DFT results

HSE06 ΔSCF run on Al2O3 on As-terminated In0.5Ga0.5As(001), Al atom (bonded to 1 F at 1.74 Å, 4 O at 1.91 to 2.19 Å and 1 As at 2.66 Å; bonded to the added F; 1.2 Å into the amorphous Al2O3 from the interface) at an As dangling bond (backed by one Al, one Ga and one In) with added F (charge -1; spin moment 1 μB; 0.3 Å into the In0.5Ga0.5As from the interface) in a stack (remark: atoms' shifts narrowly missed their lab check; one small model of the interface; the alloy is an ordered stand-in; the mean of any spin-split line; the passivant doesn't stay bonded at the defect; the defect has rebonded away from its first site; the frozen core made Al's shifts 12% off in test molecules) finished: ΔEB(Al 2p) referenced to the average line position inside the a-Al2O3 layer without the defect = -0.98 eV
HSE06 ΔSCF run on a-Al2O3 on a-In3GaZn2O8, Al atom (bonded to 5 O at 1.73 to 2.01 Å; 3.6 Å from the defect's centre; 2.1 Å into the amorphous Al2O3 from the interface) at an O vacancy with added S (charge +6; 1.1 Å into the amorphous In3GaZn2O8 from the interface) in a stack (remark: atoms' shifts narrowly missed their lab check; one small model of the interface; includes a wider rearrangement of the stack; an unsure alignment; atoms move off their sites; the passivant doesn't stay bonded at the defect; the frozen core made Al's shifts 12% off in test molecules) finished: ΔEB(Al 2p) referenced to the average line position inside the a-Al2O3 layer without the defect = 2.35 eV